[r2SCAN ΔSCF on r2SCAN+rVV10 geometries] clean Cu(111) surface, N atom (bonded to 2 C and Zr; N-C 1.45 Å, N-Zr 2.08 Å) of intact adsorbed Zr(NMe2)4, coverage 0.67 per nm² (remark: not checked against measurements): initial-state part of the N 1s shift (relative to N bonded to 2 C and Zr in gaseous Zr(NMe2)4, after adding the adsorbate-free surface's work function) = 1.54 eV
[B3LYP-D4/C-PCM] HF etching of the Si–O bond of Si(CH3)2–O in the cyclic cluster Si(CH3)2O(SiH2O)3 modelling a low-k organosilicate, in aqueous solution, 3 further explicit waters, etchant at 1 mol/L, associative path (remark: this method missed its lab check): Gibbs energy rise at 25 °C (between the two points that set ωB97M-V's barrier) = 103.2 kJ/mol
[transition-state theory with Eckart tunneling on r2SCAN-D4//ωB97X-D3(BJ)] gas-phase reaction of WCl5 with CH3C(O)OH to form W(CH3C(O)O)Cl4 by proton transfer and HCl elimination (remark: the same calculation in ωB97M-V missed its lab check on rates; part of the path wasn't followed, so the barrier may be higher; overstated, as the saddle lies below the reactants; strong spin-orbit coupling is left out): log10 of the rate constant in cm³ molecule⁻¹ s⁻¹ (100 °C, high-pressure limit) = -13.7, log10 of the rate constant in cm³ molecule⁻¹ s⁻¹ (200 °C, high-pressure limit) = -13.8, log10 of the rate constant in cm³ molecule⁻¹ s⁻¹ (300 °C, high-pressure limit) = -13.8, log10 of the rate constant in cm³ molecule⁻¹ s⁻¹ (400 °C, high-pressure limit) = -13.7
[LAK on r2SCAN geometries] non-crystalline In–Ga–Zn oxide with [In]:[Ga]:[Zn] = 1:1:4, Zn atom (bonded to 3 O; to 4 O without the defect; 1.65 Å from the defect) at an O vacancy (charge 0; the missing O was bonded to 1 In and 3 Zn; nearest metals Zn at 1.5 Å, Zn at 1.6 Å, Zn at 1.6 Å, In at 2.4 Å and Zn at 3.6 Å) (remark: such values missed their lab check; a learned potential made the glass): quadrupole coupling C_Q of ⁶⁷Zn = -22.8 MHz